Calculated properties

According to PBE+D3(BJ), an atomically thin sheet of monoclinic GaIn3Se4 [P21/m] (2 layers thick) has a mean distance to the closest neighbouring atom of 2.588 Å, an out-of-plane distance between the outermost atoms of 13.66 Å and an average interlayer spacing of 8.345 Å.

According to LDA, the (100) face of orthorhombic SrSi (strontium monosilicide) [Cmcm] (7.1 Å slab) has a mean distance to the closest neighbouring atom of 2.795 Å, a separation of the film's two opposite outermost atomic planes of 4.675 Å and a minimum interatomic distance of 2.376 Å.

At the PBE level, the (11-20) surface of WMoN2 [P63/mmc] (7.2 Å film) shows a mean distance to the closest neighbouring atom of 2.108 Å, a separation of the film's two opposite outermost atomic planes of 5.592 Å and a minimum interatomic distance of 2.043 Å.

At the PBEsol level, the (010) surface of ScNbGa2Sb2 [Amm2] (7.9 Å film) shows a mean distance to the closest neighbouring atom of 2.772 Å, a separation of the film's two opposite outermost atomic planes of 6.764 Å and a minimum interatomic distance of 2.653 Å.

According to LDA, a (100) film of IrPtSi2 (about 7 Å thick (on the ordered crystal's own axes), with Ru for the outermost Ir) has a mean distance to the closest neighbouring atom of 2.331 Å, an out-of-plane distance between the outermost atoms of 5.157 Å and a separation between a replacement atom and the closest atom in the rest of the thin film of 2.281 Å.

At the PBE level, an ilmenite lithium metaniobate(10-11) slab (4.3 Å slab) shows a mean distance to the closest neighbouring atom of 1.864 Å, a separation of the film's two opposite outermost atomic planes of 3.582 Å and a minimum interatomic distance of 1.777 Å.

At the PBEsol level, a tetragonal InN4Sc2Y(100) slab [I-4m2] (4.6 Å slab) shows a mean distance to the closest neighbouring atom of 2.170 Å, a separation of the film's two opposite outermost atomic planes of 2.677 Å and a minimum interatomic distance of 2.089 Å.

According to PBE, the (11-20) surface of HfMoN2 [P-6m2] (7.4 Å film) has a mean distance to the closest neighbouring atom of 2.118 Å, a separation of the film's two opposite outermost atomic planes of 6.086 Å and a minimum interatomic distance of 2.012 Å.

At the PBE level, a tetragonal CHfNNb(110) slab [P4/mmm] (9.0 Å slab) shows a mean distance to the closest neighbouring atom of 2.166 Å, a separation of the film's two opposite outermost atomic planes of 6.952 Å and a minimum interatomic distance of 2.043 Å.

According to PBE, a tetragonal Al4La(100) slab [I4/mmm] (4.3 Å slab) has a mean distance to the closest neighbouring atom of 2.801 Å, a separation of the film's two opposite outermost atomic planes of 2.416 Å and a minimum interatomic distance of 2.674 Å.

At the PBEsol level, the (001) surface of GaAl2As3 [Immm] (5.6 Å film) shows a mean distance to the closest neighbouring atom of 2.595 Å, a separation of the film's two opposite outermost atomic planes of 3.847 Å and a minimum interatomic distance of 2.553 Å.

According to PBE, the (11-20) surface of TaNbC2 [P-6m2] (4.6 Å film) has a mean distance to the closest neighbouring atom of 2.108 Å, a separation of the film's two opposite outermost atomic planes of 2.820 Å and a minimum interatomic distance of 2.053 Å.

According to r²SCAN, a trigonal AlInSb2(11-20) slab [P3m1] (8.9 Å slab) has a mean distance to the closest neighbouring atom of 2.702 Å, a separation of the film's two opposite outermost atomic planes of 7.532 Å and a minimum interatomic distance of 2.641 Å.

At the r²SCAN level, the (001) surface of CaI2 [Pnnm] (6.8 Å film) shows a mean distance to the closest neighbouring atom of 3.040 Å, a separation of the film's two opposite outermost atomic planes of 4.763 Å and a minimum interatomic distance of 3.029 Å.

According to PBE, an orthorhombic GeNi2Si(010) slab [Pmc21] (5.8 Å slab) has a mean distance to the closest neighbouring atom of 2.285 Å, a separation of the film's two opposite outermost atomic planes of 4.305 Å and a minimum interatomic distance of 2.236 Å.

According to PBE+D3(BJ), a sheet of MoWS4 [C2/m] (2 layers) has a mean distance to the closest neighbouring atom of 2.403 Å, an out-of-plane distance between the outermost atoms of 9.217 Å and an average interlayer spacing of 6.075 Å.

According to PBE, an orthorhombic Br4KSc(010) slab [Cmmm] (21.2 Å slab) has a mean distance to the closest neighbouring atom of 2.757 Å, a separation of the film's two opposite outermost atomic planes of 19.83 Å and a minimum interatomic distance of 2.596 Å.

At the PBE level, a hexagonal MnZn3(0001) slab [P63/mmc] (6.5 Å slab) shows a mean distance to the closest neighbouring atom of 2.716 Å, a separation of the film's two opposite outermost atomic planes of 4.587 Å and a minimum interatomic distance of 2.703 Å.

At the PBEsol level, a monoclinic GeN2OSi(001) slab [P21] (19.3 Å slab) shows a mean distance to the closest neighbouring atom of 1.700 Å, a separation of the film's two opposite outermost atomic planes of 17.57 Å and a minimum interatomic distance of 1.634 Å.

According to PBEsol, a hexagonal AlNZr2(10-10) slab [P63/mmc] (8.4 Å slab) has a mean distance to the closest neighbouring atom of 2.354 Å, a separation of the film's two opposite outermost atomic planes of 7.015 Å and a minimum interatomic distance of 2.181 Å.

According to PBEsol, a rhombohedral CoRh(10-11) slab [R-3m] (6.7 Å slab) has a mean distance to the closest neighbouring atom of 2.456 Å, a separation of the film's two opposite outermost atomic planes of 5.963 Å and a minimum interatomic distance of 2.395 Å.

At the PBEsol level, the (110) face of wakefieldite (yttrium vanadate) (5.0 Å slab) shows a mean distance to the closest neighbouring atom of 1.795 Å, a separation of the film's two opposite outermost atomic planes of 4.494 Å and a minimum interatomic distance of 1.684 Å.

According to PBE, a monoclinic Pb2PdSn2(100) slab [P2/c] (12.0 Å slab) has a mean distance to the closest neighbouring atom of 2.850 Å, a separation of the film's two opposite outermost atomic planes of 9.047 Å and a minimum interatomic distance of 2.784 Å.

At the PBEsol level, a monoclinic Ni5Pt(100) slab [C2/m] (18.4 Å slab) shows a mean distance to the closest neighbouring atom of 2.462 Å, a separation of the film's two opposite outermost atomic planes of 16.40 Å and a minimum interatomic distance of 2.418 Å.